{"formula": "WOF4 + BCl3 → W(BCl2O)ClF4 (addition, gas phase)", "xc": "PW6B95-D3(BJ)//ωB97X-D3(BJ)", "remark": "not checked against measurements", "ΔH_rxn at 298 K [kJ/mol]": -58.2}
{"formula": "gas-phase abstraction Pt(MeCp)(CH3)3 + CF3 → Pt(cyclo[C(CH2)CHCHCHCH])(CH3)3 + CHF3", "xc": "ωB97M-V//ωB97X-D3(BJ)", "Eckart tunneling correction factor for the highest transition state at 100 °C": 6.1, "Eckart tunneling correction factor for the highest transition state at 200 °C": 3.1, "Eckart tunneling correction factor for the highest transition state at 300 °C": 2.2, "Eckart tunneling correction factor for the highest transition state at 400 °C": 1.8}
{"formula": "α-cristobalite SiO2(101) with 4.9 single silanols per nm²", "case": "band of the rock of CH3 bonded to Si (the lower in wavenumber of 2 such; 3 modes per cell) at the reacting site after the step O-H* + SiMe3(NC4H8) → O-SiMe2(NC4H8)* + CH4, 1.6 nm² cell", "xc": "r2SCAN+rVV10", "remark": "such values missed their lab check in r2SCAN+rVV10; the product may have lower forms; less sure, as it couples to atoms that were held", "intensity-weighted mean harmonic frequency [1/cm]": 710, "harmonic vibrational frequency upon H-to-D isotopic substitution [1/cm]": 557}
{"formula": "reaction SiH3Cl* → SiH3* + Cl* on Si-terminated MnP-type RhSi(011) (axes b < a < c) precovered with 4.4 CH2CHCH2 per nm²", "case": "lateral cell area: 1.58 nm²", "xc": "harmonic transition-state theory on optB88-vdW//rev-vdW-DF2", "remark": "the same calculation in rev-vdW-DF2 missed its lab check on clean surfaces' barriers; the layer rearranges into a higher form than its reference, and a lower one may exist; the path may rise further; only an estimate, as no saddle converged", "log10 k_b (s⁻¹ per site, unit coverages) at 300 °C": 0.5, "log10 of the reactive uptake coefficient at 300 °C, excluding site blocking by the layer": -12.7}